First-principles data

1. AuRbS2Se(110) slab in No. 15, thickness t = 10.9 Å: WC (remark: doubtful: it includes the strain energy of another functional's geometry) surface energy γ 0.14 J/m^2
2. InZr3 in No. 194: GGA-PBEsol elastic stiffness c33 194.4 GPa, elastic stiffness c44 39.43 GPa, Poisson's ratio (Voigt–Reuss–Hill average) 0.319, longitudinal wave velocity of the polycrystalline aggregate 4.667 km s⁻¹, polycrystalline shear wave velocity 2.408 km s⁻¹, θ_D from the mean sound velocity 288.0 K
3. NbSi in P213, neutral H interstitial, 32-atom cell: HSE12 near-Fermi-level density of states (DOS, window half-width ≈ 0.4 eV) 0.269 states/eV per atom
4. CdPb3Zr5 in No. 193: LAK near-Fermi-level density of states (DOS, window half-width ≈ 0.4 eV) 0.695 states/eV per atom
5. Ge2Rh2U(100) slab in No. 129, thickness t = 6.2 Å: r²SCAN (remark: not the ground state; doubtful: the cell's symmetry or starting geometry may have kept it from a lower structure) electron work function 4.08 eV
6. ScZr2N3 in P-3m1, (10-10) surface, 11.1 Å film: HSE calculated E_gap 0.00 eV
7. Al3GaIn3P7 in No. 8, neutral vacant P site (site 7 of 7), relative to the pure elements, supercell of 42 atoms: HSE (remark: doubtful: it includes the strain energy of another functional's geometry) energy of formation 2.61 eV
8. Ba3Bi4In2, film, in (010) orientation,, around 7 Å in thickness, indices relative to the ordered structure's axes, outermost In exchanged for Tl: HSE calculated E_gap 0.00 eV
9. Ca9O2Sn3 in No. 164, Mg dopant on a Ca site (14-fold site), 1 out of 18: r²SCAN substitution energy E_sub 1.31 eV
10. Ir2NbSb2Y(100) slab in No. 31, thickness t = 8.9 Å: TASK CBM depth below vacuum 3.46 eV
11. GaGe3Mn8 in No. 38: r²SCAN enthalpy of formation -0.13 eV per atom
12. Cl2HLa in No. 160, two-dimensional crystal, number of layers: 1: r2SCAN+D3(BJ)-ATM+SOC energy of cleavage 0.17 J/m^2
13. Hf3N4Zr in No. 160, neutral vacant Hf site (site 1 of 3), relative to the pure elements, supercell of 32 atoms: rMS-RPBEl (remark: doubtful: it includes the strain energy of another functional's geometry) energy of formation 2.87 eV
14. BaMoO4(001) slab in No. 11, thickness t = 22.4 Å: GGA-PBEsol surface energy γ 0.28 J/m^2
15. CaMg6O8V in No. 123: r2SCAN-L calculated largest energy gap near the Fermi level 1.874 eV, calculated energy of the lowest unoccupied state relative to the highest occupied state 0.765 eV
16. Al6N5P in No. 157, C dopant on a P site, 1 out of 6: r²SCAN net magnetic moment of the simulation cell (spin only) 1 μB, largest on-site spin moment 0.339 μB
17. In(10-10) slab in No. 176, thickness t = 10.1 Å: BLYP electron work function 3.37 eV; vs experiment: In (I4/mmm): work function 4.09 eV (polycrystal, photoelectric effect)
18. AlAs3GaIn in No. 156, neutral vacant As site (next to 3 Al and 1 In), supercell size: 24 atoms: WC (remark: doubtful: the moment doesn't fit the electron count, so bands are partly filled on this k-mesh) net magnetic moment of the simulation cell (spin only) 0.641 μB, largest on-site spin moment 0.035 μB
19. Zr2AlSi2, (100) film, about 8 Å thick (on the ordered crystal's own axes), with Sn for the outermost Al: r²SCAN near-Fermi-level density of states (DOS, window half-width ≈ 0.2 eV) 0.394 states/eV per atom
20. Co3FeNi3 in No. 107: r²SCAN a-axis length 2.469 Å, lattice parameter c 24.80 Å, ρ_calc 8.977 g/cm^3, nearest-neighbor distance averaged over all atoms 2.460 Å, mean interatomic distance between iron and its 12 nearest neighbouring atoms 2.510 Å
21. CdCl3Fr in No. 194: r²SCAN a-axis length 7.460 Å, lattice parameter c 6.502 Å
22. Mg4SeTe3 in No. 160, As dopant on a Se site, 1 out of 4: HSE calculated largest energy gap near the Fermi level 1.818 eV, calculated energy of the lowest unoccupied state relative to the highest occupied state 0.814 eV, net magnetic moment of the simulation cell (spin only) 1 μB, largest on-site spin moment 0.317 μB
23. skutterudite BaRu4Sb12, Ni dopant on a Ru site, 1 out of 8: optPBE-vdW (remark: doubtful: it includes the strain energy of another functional's geometry) substitution energy E_sub -0.38 eV
24. Al, film, in (0001) orientation,, approximately 14 Å thick, with Ag on the outermost Al sites: HSE electron work function 4.48 eV